{"formula": "[ReO3(O2)]⁻(aq)", "case": "roughly trigonal bipyramidal, singlet, ligand bound by 2 O; ligand, in any protonation state: peroxide", "xc": "ωB97M-V/SMD//B3LYP-D4 with no outer waters", "net atomic charge of rhenium from intrinsic atomic orbitals [e]": 2.23, "q_IAO(O2 ligand) [e]": -1.01, "mean IAO charge per oxido ligand [e]": -0.74}
{"formula": "aqueous [ReO4]⁻", "case": "tetrahedral, singlet", "xc": "ωB97M-V/SMD//B3LYP-D4 with no outer waters", "net atomic charge of rhenium from intrinsic atomic orbitals [e]": 2.22, "mean IAO charge per oxido ligand [e]": -0.81}
{"formula": "[ReO3F(OH)]⁻(aq)", "case": "distorted trigonal bipyramidal, singlet", "xc": "ωB97M-V/SMD//B3LYP-D4 with no outer waters", "net atomic charge of rhenium from intrinsic atomic orbitals [e]": 2.27, "intrinsic atomic orbital (IAO) partial charge of the F ligand [e]": -0.69, "hydroxo ligand charge q(OH) from IAO population analysis [e]": -0.45, "mean IAO charge per oxido ligand [e]": -0.71, "most positive H atomic charge (IAO) [e]": 0.405}